Calculated properties

- adsorbed HCOO on Mo(110) with preadsorbed (CH3)3CN at 1.7 per nm², 1.75 nm² cell: rev-vdW-DF2 shortest bond from adsorbate O to surface Mo 2.15 Å, shortest bond from adsorbate C to surface Mo 2.23 Å, longest O-C bond length within the adsorbate 1.38 Å, C-H bond length within the adsorbate 1.10 Å